DFT results

hybrid DFT (HSE06) gives the Zr3Rh2AuAl3(10-10) surface (P-62m, hexagonal) (film 18.8 angstroms in thickness) a computed band gap of 0.00 eV.